First-principles data

r2SCAN+rVV10 run on Cs2Pt3Ge4 [I4/mmm] finished: magnetization M = 0.00 μB per atom